compound  space group  case  functional  computed band gap [eV]  experiment
AgPN2  I-42d  -  HSE06@PBE  3.50  -
zinc-blende CdSe  F-43m  -  GW (G0W0@PBE)  1.27  band gap = 1.7 eV (zincblende, 300 K)
Al2PAs  P3m1  +2.4% biaxial strain parallel to (11-20), zero out-of-plane strain  GW (G0W0@PBE)  2.15  -
CsCl-type ScCu  -  -  SCAN  0.00  band gap = 0 eV (CsCl type, a metal, no gap)
TiMo3  P4/mmm  -  PBEsol  0.00  -
hexagonal Li3P  -  -1% equibiaxial strain in (0001)  PBEsol+D3  0.49  -
B2 YAu  Pm-3m  -  AM05  0.00  -
wurtzite InN  -  under an applied pressure of 5 GPa  HSE06+D3(BJ)  0.89  InN (P63mc) at ambient pressure: band gap = 0.7 eV (approximate)
CaCN2  R-3m  -0.8% equibiaxial strain in (0001)  HSE06@PBE  4.87  -
hcp Y  P63/mmc  -1.5% equibiaxial strain in (11-20)  PBE  0.00  unstrained Y (α, P63/mmc): band gap = 0 eV (a metal, no gap)
tungsten vanadium carbide (WVC)  I-4m2  -  WC  0.00  -
wurtzite GaN  -  -2% [0001] uniaxial strain  GW (G0W0@PBE)  3.17  unstrained GaN (P63mc): band gap = 3.4 eV (bulk)